DFT results

With r2SCAN+rVV10, we obtain for the reaction O-H* + Mn(iPr-amd)2 → O-Mn(iPr-amd)* + HiPr-amd (first ligand exchange; iPr-amd = N,N'-diisopropylacetamidinato) on α-cristobalite SiO<sub>2</sub>(101) terminated by 4.9 non-geminal single silanol groups per nm² (1.63 nm² supercell) (remark: this method missed its lab check on barriers; a lower path may exist; a second program differs on some of this step's energies) an activation energy from the adsorbed state of 0.15 eV, a transition-state energy relative to the separated reactants of -1.11 eV, a reverse barrier height with respect to the products in their adsorbed state of 0.57 eV and an overall barrier height, largest energy difference between any state and a later, higher one, counting desorption of 0.87 eV.